Simulation summary

optPBE-vdW gives Ge1 Li2 Pb1 Se1 Te3 (Cm) a formation energy of -0.6 eV per atom. r2SCAN gives rubidium hexachlorostannate (R-3) a lowest optical phonon at the zone centre (negative if imaginary) of 28.68 cm⁻¹, a mean electronic relative permittivity of 2.738 and a long-wavelength refractive index (mean over directions) of 1.655. Measurements on Rb2SnCl6 (Fm-3m) find a refractive index of 1.658 (at 589 nm). r2SCAN predicts that As2 Mg1 O4 (C2/m) has a density of 3.755 g/cm³, a mean distance to the nearest neighbour of 1.836 Å, a lattice constant b of 3.019 Å, a β of the conventional cell of 113.8 ° and a mean distance from As to its 3 nearest neighbours of 1.852 Å. r2SCAN gives B1 Ga2 In1 N4 (R3m) a formation energy of -0.3 eV per atom. r2SCAN gives Cd1 Pb2 Se4 Sn1 (Pm) (keeping the Pb2SnZnSe4 lattice) (remark: without LO-TO splitting) a highest zone-center phonon frequency of 198 cm⁻¹. PBEsol gives Sr3Ag2Cu2P4 (P-3m1) a bulk modulus of 71 GPa. r2SCAN predicts that Ag2 Be1 Ge1 Te4 (I-42m) has a density of states within about 0.2 eV of the Fermi level of 0.158 states/eV per atom. PBEsol predicts that WCo3Al2 (P4/mmm) (+1.5% biaxial strain in the (001) plane) (remark: without LO-TO splitting) has a highest zone-center phonon frequency of 388 cm⁻¹. HSE06 predicts that Hf2 S2 Se4 Ti1 (C2) has a calculated band gap of 0.9 eV. PET-OMat-S (machine-learned potential) gives Ba2ZnSeO6 (Fm-3m) a bulk modulus of 119 GPa. r2SCAN+rVV10 gives Pb1 Pt1 S6 Zr1 (P3m1) a mean electron effective mass of 0.57 electron masses. HSEsol gives strontium sulfate (I41/amd) a calculated band gap of 7.5 eV.